Sn(NMe2)4 adsorbed on dried amorphous SiO2, with strained, exposed Si and 1.4 free OH per nm² (undissociated, 0.69 molecules/nm²) was studied in r2SCAN+rVV10 (remark: one small patch, and a learned potential made the glass; the surface is metastable, as it has a lower form), where its surface deformation energy equals 3.30 eV, its deformation energy of the adsorbate equals 1.64 eV, its interaction term of the adsorption energy, with adsorbate and surface in their deformed geometries equals -8.34 eV and its nonlocal dispersion contribution to the adsorption energy equals -0.74 eV.
the SiCl4/β-Si3N4(0001) adsorption system with site densities of 6.0 per nm² for NH2 and 6.0 per nm² for NH (undissociated, 0.67 molecules/nm²) was studied in r2SCAN+rVV10, where its surface deformation energy equals 1.01 eV, its deformation energy of the adsorbate equals 2.70 eV, its interaction term of the adsorption energy, with adsorbate and surface in their deformed geometries equals -4.14 eV, its nonlocal dispersion contribution to the adsorption energy equals -0.44 eV, its change in zero-point energy upon adsorption equals 0.02 eV and its highest harmonic vibrational frequency of the adsorbate equals 565 1/cm.
OH adsorbed on hydroxylated monoclinic HfO2(-111), with 2.3 terminal OH and 2.3 bridging OH per nm² (undissociated, 0.76 molecules/nm²) was studied in r2SCAN+rVV10, where its surface deformation energy equals 2.69 eV, its deformation energy of the adsorbate equals 0.00 eV, its interaction term of the adsorption energy, with adsorbate and surface in their deformed geometries equals -4.47 eV, its nonlocal dispersion contribution to the adsorption energy equals -0.17 eV, its change in zero-point energy upon adsorption equals 0.16 eV and its highest harmonic vibrational frequency of the adsorbate equals 3795 1/cm.
HfCp2Cl2 adsorbed on hydroxylated α-Al2O3(0001), with 15.3 bridging OH per nm² (undissociated, 0.73 molecules/nm²) was studied in r2SCAN+rVV10, where its surface deformation energy equals 0.12 eV, its deformation energy of the adsorbate equals 0.04 eV, its interaction term of the adsorption energy, with adsorbate and surface in their deformed geometries equals -1.15 eV and its nonlocal dispersion contribution to the adsorption energy equals -0.54 eV.
SF6 on NH2/H-terminated Si(100)-(2×1), one of each per dimer, with the NH2 groups all on one side of the dimer row (undissociated, 0.85 molecules/nm²) was studied in r2SCAN+rVV10 (remark: at best metastable, as a reacted form is lower in r2SCAN+rVV10), where its surface deformation energy equals 0.00 eV, its deformation energy of the adsorbate equals 0.00 eV, its interaction term of the adsorption energy, with adsorbate and surface in their deformed geometries equals -0.23 eV and its nonlocal dispersion contribution to the adsorption energy equals -0.19 eV.
Within r2SCAN+rVV10, HfCp(NMe2)3 adsorbed on fluorinated monoclinic ZrO2(-111), with 18.0 F per nm² (undissociated, 0.75 molecules/nm²) (remark: the surface is metastable, as it has a lower form; a bond of the surface opens) is found to have a surface deformation energy of 1.92 eV, a deformation energy of the adsorbate of 1.00 eV, an interaction term of the adsorption energy, with adsorbate and surface in their deformed geometries of -4.65 eV and a nonlocal dispersion contribution to the adsorption energy of -0.68 eV.
SO2 on NH-terminated TiN(111), with 1 ML NH in the next-layer N sites (undissociated, 1.08 molecules/nm²) was studied in r2SCAN+rVV10 (remark: an idealized termination), where its surface deformation energy equals 0.05 eV, its deformation energy of the adsorbate equals 0.09 eV, its interaction term of the adsorption energy, with adsorbate and surface in their deformed geometries equals -0.90 eV, its nonlocal dispersion contribution to the adsorption energy equals -0.17 eV, its change in zero-point energy upon adsorption equals 0.01 eV and its highest harmonic vibrational frequency of the adsorbate equals 1211 1/cm.
Within r2SCAN+rVV10, acetic acid adsorbed on fluorinated rutile TiO2(110), with 5.2 terminal F and 5.2 bridging F per nm² (coverage 0.87 per nm², intact) (remark: the surface is metastable, as it has a lower form) is found to have a surface deformation energy of 1.17 eV, a deformation energy of the adsorbate of 0.15 eV, an interaction term of the adsorption energy, with adsorbate and surface in their deformed geometries of -1.93 eV and a nonlocal dispersion contribution to the adsorption energy of -0.30 eV.
CF2 on clean Cu(111) (undissociated, 1.14 molecules/nm²) was studied in r2SCAN+rVV10, where its surface deformation energy equals 0.08 eV, its deformation energy of the adsorbate equals 0.06 eV, its interaction term of the adsorption energy, with adsorbate and surface in their deformed geometries equals -1.81 eV, its nonlocal dispersion contribution to the adsorption energy equals -0.21 eV, its change in zero-point energy upon adsorption equals 0.04 eV and its highest harmonic vibrational frequency of the adsorbate equals 1046 1/cm.